Compound  Symmetry  Method  Remark  Energy per atom referenced to the Imm2 structure [meV/atom]
wurtzite SiGe  P6<sub>3</sub>mc, #186  LDA (VWN)  doubtful: it includes the strain energy of another functional's geometry  10.62